Simulation summary

Crystal	Symmetry	System	Theory	Remark	Mean outward shift of the defect site's first shell of neighbours [Å]	Largest shift of a host atom [Å]
Al2Ga3In3As8	R3m	neutral In on the Ga site (site 1 of 3), supercell size: 64 atoms	r²SCAN	-	0.123	0.167
Mo3WS6Se2	Imm2	neutral S vacancy defect (site 2 of 3), supercell size: 24 atoms	r2SCAN+rVV10	-	-0.033	0.051
LiRuF6	P312	neutral F vacancy, 24-atom cell	r²SCAN	-	0.199	0.306
Ta2Hf2S5Se3	P3m1	neutral Se on the S site (site 5 of 5), supercell size: 36 atoms	r2SCAN+D3(BJ)	-	0.081	0.081
AlMn8Ti3	P3m1	neutral Mn vacancy defect (site 1 of 4), supercell size: 36 atoms	r²SCAN	doubtful	-0.110	0.116
AlInLi2Se4	I-42m	neutral Li vacancy defect, supercell size: 40 atoms	r²SCAN	-	-0.120	0.166
Cu2La2Mg	P4/mbm	neutral Cu on the Mg site, supercell size: 30 atoms	r²SCAN	-	-0.030	0.163
Zr4CN3	P-1	neutral C on the N site (site 3 of 3), supercell size: 32 atoms	r²SCAN	-	-0.017	0.027
NbCu3S3Se	R3m	neutral Nb vacancy defect, supercell size: 32 atoms	r²SCAN	-	-0.155	0.224
Ga4Al2N5P	Cm	neutral P-on-Ga antisite (site 4 of 4), 36-atom cell	r²SCAN	-	-0.295	0.510
ZnIr7	Fm-3m	neutral Zn vacancy defect, supercell size: 32 atoms	r²SCAN	-	-0.053	0.053
Ir2BaBP	I4mm	neutral P vacancy defect, supercell size: 25 atoms	r²SCAN	-	0.001	0.088
ZrHf4SSe9	P3m1	neutral Zr on the Hf site (site 2 of 4), supercell size: 45 atoms	r2SCAN+D3(BJ)	-	0.019	0.019
Au2LaGe2	I4/mmm	neutral La vacancy defect, supercell size: 25 atoms	r²SCAN	-	0.004	0.060
Ga3Cu8Ca3	P-1	neutral Ga on the Cu site (next to 3 Ca, 3 Cu and 4 Ga), supercell size: 28 atoms	r²SCAN	-	0.047	0.144
KSO4	P-1	neutral K vacancy defect, supercell size: 24 atoms	r²SCAN	-	0.063	0.545